Computed values

Crystal	Space group	Case	Theory	Remark	Result
sapphire (Al₂O₃)	-	Ge-Hf pair (Ge(Al)–Hf(Al)), charge -1, spin 1/2, about C3 symmetry, nucleus: O with 4 Al at 1.81 to 2.02 Å, 4.2 Å from the atom with the most spin, mean of 3 alike	r2SCAN on HSE06 geometries	the sign means little, as η is near 1	quadrupolar coupling constant χ of oxygen-17 2.05 MHz
low quartz (SiO₂)	-	Zr-Zr pair (Zr(Si)–Zr(Si)), total magnetic moment 1 μB for q = +1 and 0 μB for q = 0	HSE06	it has rearranged away from the named sites; the pair isn't bound at some charges; one vibration describes it poorly; from an extrapolated curve; such barriers missed their lab check, and real ones can be far lower	height of the crossing point above the initial-state minimum in the configuration coordinate diagram, hole capture at q = 0 0.24 eV; non-radiative hole-capture barrier by Marcus theory, starting from charge state 0 0.19 eV
ordered Mg₀.₂₅Zn₀.₇₅Se	P4̄3m	Ge substitutional on Mg (Ge(Mg)), alloy with an ordered atomic arrangement	r2SCAN with HSE06 band edges	-	zero-phonon line for electron capture in charge state +2 1.43 eV; structural relaxation energy after a defect of charge +2 captures an electron 0.59 eV; mean energy of the phonons coupled to electron capture by a center of charge +2 24 meV; S (Huang–Rhys, lower bound) for e⁻ capture at q = +2 24.7; classical barrier for nonradiative electron capture in the +2 charge state 0.30 eV; luminescence band width at 300 K for capture of an electron by the defect with charge +2 0.43 eV
nitrogen dangling bond with three Ga neighbours plus an added H atom, near the interface of a Si₃N₄ on GaN(11̄00) stack	-	0.8 angstroms inside the GaN from interface 1	HISS	one site in one model; a lower structure may be missing; not checked against measurements	passivation reaction energy relative to H₂ molecules, with the Fermi level at GaN midgap (negative if exothermic) -2.57 eV
one Pt adatom on strained Al(111) (ε_xx = ε_yy = +1.5%)	-	-	transition-state theory on RPBE	not checked against measurements; the adatom is metastable, as it's lower once it enters or rearranges the surface; the prefactor is assumed, and may be tenfold off	exchange rate per path with a surface atom at 25 °C 1.6e+09 s⁻¹; exchange rate per path with a surface atom at 100 °C 1.1e+10 s⁻¹; exchange rate per path with a surface atom at 250 °C 9.9e+10 s⁻¹; exchange rate per path with a surface atom at 400 °C 3.6e+11 s⁻¹
bare θ-TaN(0001), ending in Ta	-	surface Ta atom (bonded to H and 3 N, and to 2 C and S of the adsorbate; 0.1 Å above the adsorbate-free surface's top heavy atom) beside reacted EtSH (split into C2H5 (on Ta), S (on Ta) and H (on Ta)), coverage 1.12 per nm²	r2SCAN+rVV10	the surface is metastable, as it has a lower form; other products may be lower	d(Ta–H) 2.17 Å; smallest bond length d(Ta–N) 2.27 Å; d_max(Ta–N) 2.30 Å; shortest Ta–C bond length to the adsorbate 2.39 Å; d_max(Ta–C_ads) 2.67 Å; Ta(surface)-S(adsorbate) bond distance 2.61 Å
bare (110)-oriented tungsten surface	-	intact adsorbed ZrCl4, adsorbate coverage of 0.88 per nm²	r2SCAN on r2SCAN+rVV10 geometries	partly dissociated, with a bond stretched by over 18%	work function (WF) of the surface with the adsorbed species 4.32 eV
a-Ga-Zn-O (cation ratio Ga:Zn = 5:1)	-	O atom (bonded to 1 Ga and 2 Zn; 3.09 Å from the defect) at an O vacancy holding one H (charge -1; as H on metal; the missing O was bonded to 2 Ga and 1 Zn; nearest metals Ga at 1.4 Å, Ga at 1.8 Å, Zn at 2.8 Å, Ga at 3.2 Å and Ga at 3.3 Å)	r2SCAN	such values missed their lab check; a learned potential made the glass; metals trap two of the electrons	nuclear quadrupole coupling constant C_Q of ¹⁷O 5.24 MHz; quadrupolar asymmetry parameter η_Q 0.80
near-interfacial V_O center in the Al₂O₃ (amorphous)/β-Ga₂O₃(2̄01) stack	-	within a-Al₂O₃, 3.4 Å beyond interface 1, first shell of 3 Al	HSE06	one site in one model; a lower structure may be missing; this method missed its lab check	ε(+2/0) − E_VBM(β-Ga₂O₃) 4.06 eV; transition level below conduction band of β-Ga2O3 (+2/0) 0.14 eV; ε(+2/0) − E_VBM, a-Al₂O₃ 3.38 eV; E_c − E(+2/0), amorphous Al₂O₃ 2.06 eV
aqueous [Cr(C2O4)(OH)(H2O)3]	-	octahedral, quartet, ligand bound by 2 carboxyl O; ligand, in any protonation state: oxalate	B3LYP-D4/C-PCM with no outer waters	-	highest harmonic vibrational frequency 3807 cm-1
a-Ga-Zn-O (cation ratio Ga:Zn = 1:2)	-	O atom (bonded to 4 Zn; 2.74 Å from the defect) at interstitial H (charge -1; as a hydroxyl; nearest metals Zn at 2.4 Å, Zn at 2.4 Å, Zn at 2.4 Å, Zn at 2.7 Å and Ga at 2.9 Å)	r2SCAN	such values missed their lab check; a learned potential made the glass; it may ionize in a larger cell; metals trap two of the electrons, and in HSE06 such forms are almost never as stable as charge +1; includes a lasting rearrangement of the glass	nuclear quadrupole coupling constant C_Q of ¹⁷O 4.57 MHz; quadrupolar asymmetry parameter η_Q 0.29
Cl out-diffusion at the Ti(0001) surface	-	1.9 at./nm² of Cl, subsurface-to-surface migration between the most stable sites, starting depth up to 2.15 Å	r2SCAN+rVV10 + harmonic transition-state theory on rescaled rev-vdW-DF2 geometries and vibrations	not checked against measurements; magnetic, but relaxed without spin	common logarithm of the first-order rate constant (s⁻¹) at 200 °C 11.0; common logarithm of the first-order rate constant (s⁻¹) at 300 °C 11.3; common logarithm of the first-order rate constant (s⁻¹) at 400 °C 11.6
diamond(100)-2×1, clean, symmetric-dimer model	-	surface C atom (bonded to 3 C, and to B of the adsorbate; 0.1 Å above the adsorbate-free surface's top heavy atom) beside reacted BCl3 (split into BCl2 (on C) and Cl (on C)), adsorbate coverage of 0.99 per nm²	r2SCAN on r2SCAN+rVV10 geometries	other products may be lower	C Bader charge (ground state) -0.59 e; Bader charge on C in the core-hole state, including the charge of the hole -1.23 e
protolytic ligand substitution of Co(CH₂CHCH₂)(CO)₃(g) with CH₃CH(CH₃)OH(g) that produces Co(CH₃CH(CH₃)O)(CO)₃(g) and releases CH₃CHCH₂(g)	-	-	r2SCAN-D4//ωB97X-D3(BJ)	the same calculation in ωB97M-V missed its lab check on transition metals' reaction enthalpies	heat of reaction ΔH at 298 K 68.8 kJ/mol
clean GaP(110)	-	reaction In(CH3)3(g) → In(CH3)2* + CH3* (dissociative adsorption; In(CH3)2 goes to the P atom and CH3 to the Ga atom) at two bonded surface atoms (bare Ga and bare P), 1.25 nm² cell	r2SCAN+rVV10	its k-points omit Γ, so the gap may be too wide	energy of the slab's highest occupied state with respect to vacuum prior to reaction -5.79 eV; slab ε_LUMO referenced to the vacuum level (before reaction) -3.92 eV
zinc-blende AlAs	F4̄3m	Be-Si pair (Be(Al)–Si(Al)), charge 0, atom: Si with 4 As at 2.38 to 2.41 Å, part of the defect	r2SCAN	-	net Bader charge on Si in the ground state 1.20 e
atomic N adsorbed on fluorinated wurtzite ZnO(0001), with 5.6 bridging F per nm²	-	coverage 0.92 per nm²	r2SCAN+rVV10	the slab has an unscreened polarization field; a bond of the surface opens	deformation energy of the surface 2.26 eV; interaction energy of the deformed adsorbate and surface -4.05 eV; ΔE_c,nl on adsorption (nonlocal dispersion term) -0.10 eV; ΔZPE of adsorption 0.11 eV; highest harmonic vibrational frequency of the adsorbate 1018 cm-1
interstitial O near the interface of monoclinic HfO2(001) on amorphous SiO2	-	5.5 Å into the amorphous SiO2 from interface 1, bonded to 1 O at charge +2, bonded to 2 Si at charge -2, Fermi level at the VBM of monoclinic HfO2, against O2 molecules	HISS	one site in one model; includes a wider rearrangement of the stack; the defect moves or rebonds away from this site; its depth differs with its charge; not checked against measurements	formation energy of the defect with charge q = +2 -3.99 eV
amorphous In-Ga-Zn oxide (In:Ga:Zn = 3:1:1)	-	In atom (bonded to 6 O at 2.04 to 2.53 Å), defect-free, quenched sample 7	r2SCAN with semicore states	such values missed their lab check, which had only other elements; a learned potential made the glass	¹¹⁵In C_Q -347 MHz
reaction SiHCl₃* → SiCl₃* + H* on Ni-terminated δ-Ni₂Si(100) (axes b < a < c) precovered with 13.4 Si per nm²	-	A = 1.05 nm²	RPBE//rev-vdW-DF2	not checked against measurements; the surface itself rearranges	surface reaction energy ΔE, each adsorbate in its own cell -1.27 eV
TaC	Fm3̄m	unsupported (111) film with a thickness of 1.16 nm, made, atomic layers: 9, termination: Ta on both faces	PBEsol on rescaled r2SCAN geometries	not checked against measurements	energy ΔE above the bulk crystal at T = 0 K with Ta metal as the reservoir for atoms in excess of stoichiometry 0.253 eV atom⁻¹; excess energy per unit nominal surface area at 0 K with metallic tantalum as the reference for surplus atoms 2.14 J m-2
monoclinic HfO2	P21/c	Al on Hf's site next to Al on Hf's site, in its lowest form at each charge	HSE06	not checked against measurements	P_min (q = -2, E_F at VBM), lowest principal value of the elastic dipole tensor P_ij (P > 0 for expansion) -21.0 eV; second-largest principal value of the elastic dipole tensor P_ij at q = -2 with the Fermi level at the valence band edge (positive sign for expansion) -6.4 eV; elastic dipole tensor, max. principal value (q = -2, E_F at VBM, > 0 for expansion) -4.3 eV
ZB GaAs	-	B-Ga pair (B(Ga)–Ga(As)), global-minimum configuration found for each charge state	HSE06	-	hydrostatic strain-induced shift in formation energy for charge state q = -1 at ΔV/V = -1.5%, with E_F at the valence band maximum -125 meV; hydrostatic strain-induced shift in formation energy for charge state q = -1 at ΔV/V = +1.5%, with E_F at the valence band maximum 115 meV; ΔE_f at -2% biaxial strain in the (001) plane, lowest-energy defect orientation, q = -1, E_F = E_VBM -363 meV; ΔE_f at +2% biaxial strain in the (001) plane, lowest-energy defect orientation, q = -1, E_F = E_VBM -25 meV; formation energy at -1% strain under [110] uniaxial stress relative to the unstrained crystal, charge state -1, energetically most favourable orientation, Fermi level at the valence band maximum -160 meV; formation energy at +1% strain under [110] uniaxial stress relative to the unstrained crystal, charge state -1, energetically most favourable orientation, Fermi level at the valence band maximum -8 meV
Pd atom dissolved interstitially in amorphous W₅₀Si₂₀N₃₀	-	relaxed from the largest voids, site-averaged	RPBE on r2SCAN geometries	not checked against measurements; a learned potential made the glass	solution energy relative to bulk Pd 0.12 eV